Computed values

According to DFT-r2SCAN, La₂ZrIr₄Ga₃ in P-4m2 has a magnitude of the Zr quadrupole coupling constant of 15.1 MHz and a frequency of the uppermost Zr NQR line of 4.54 MHz.
At the DFT-r2SCAN level, Hf₂Ni₂GaSb in I-42d shows a magnitude of the Ni quadrupole coupling constant of 12.0 MHz, a frequency of the uppermost Ni NQR line of 6.87 MHz, a V_zz at the Ga nucleus of -1.51 ×10²¹ V/m², a Ga quadrupolar asymmetry parameter η_Q of 0.00, a magnitude of the Ga quadrupole coupling constant of 6.25 MHz and a frequency of the uppermost Ga NQR line of 3.12 MHz.
According to DFT-r2SCAN, Nd2MgGe2 in P4/mbm has a magnitude of the Ge quadrupole coupling constant of 42.3 MHz and a frequency of the uppermost Ge NQR line of 6.48 MHz.
At the r2SCAN+rVV10 level, Li₂In₂Te₃S in C2 shows a magnitude of the In quadrupole coupling constant of 28.5 MHz, a frequency of the uppermost In NQR line of 4.72 MHz, a V_zz at the S nucleus of -9.72 ×10²¹ V/m², a S quadrupolar asymmetry parameter η_Q of 0.86, a magnitude of the S quadrupole coupling constant of 16.3 MHz and a frequency of the uppermost S NQR line of 9.10 MHz.